With r²SCAN, we obtain for In2Sc3BN6 (Pm) an average distance from the B site to its 6 nearest neighbors of 2.193 Å.

With r²SCAN, we obtain for Ga2Al4P5As (P3m1) (-1.5% biaxial strain in the (0001) plane) a median photon energy hν for optical transitions of 5.123 eV, an elastic strain energy of 6.122 meV per atom and an average of the two in-plane principal stresses (tension taken as positive) of -3.162 GPa.

With LDA, we obtain for TiPt3Au2 (Cmmm) (remark: doubtful: it includes the strain energy of another functional's geometry) a ΔHf of -0.47 eV per atom.

Calculations on MnFe2Al (F-43m) with HSE06 (remark: not the ground state) yield a calculated band gap of 0.00 eV.

Calculations on Si2CO6 (C2) (+1% biaxial strain in the (001) plane) with HSE06 yield a calculated band gap of 8.10 eV.

Calculations on CuAu-type InGaP2 (+1.2% biaxial strain in the (001) plane) with GFN1-xTB (tight binding) yield an elastic strain energy of 1.982 meV per atom and an average of the two in-plane principal stresses (tension taken as positive) of 1.092 GPa.

With HSE06@PBE, we obtain for InGaSSe (Pmn2_1) (-2% biaxial strain in the (001) plane) a calculated band gap of 1.99 eV.

Calculations on Zr3Co2Ga3 (P-62m) (+6.75% shear strain between [1-100] and [0001]) with r²SCAN yield a density of electronic states g(E) within roughly 0.2 eV on either side of the Fermi level of 0.529 states/eV per atom, an elastic strain energy of 21.71 meV per atom and a stress in shear of 6.086 GPa.

Calculations on scandium digermanate (C2/m) (at 9 GPa) with HSE06 yield a calculated direct gap Eg,dir of 6.681 eV.

Calculations on CrB-type vanadium monoboride (Cmcm) with PBEsol yield a density of electronic states g(E) within roughly 0.2 eV on either side of the Fermi level of 0.304 states/eV per atom and an avg. Fermi velocity vF of 4.055 10⁵ m/s.

With HSE06, we obtain for thulium oxide selenide (P-3m1) (on the lattice of Tm2O2S) (remark: doubtful: the run may have ended in a false, metastable or unconverged electronic or spin state) a density of electronic states g(E) within roughly 0.2 eV on either side of the Fermi level of 0.860 states/eV per atom, a spin polarization P close to the Fermi level of -99.74 % and a largest on-site spin moment of 1.922 μB.

With HSE06, we obtain for MgPb4SSe4 (I4/m) (at 3 GPa) a cell volume per atom of 25.8 Å³/atom.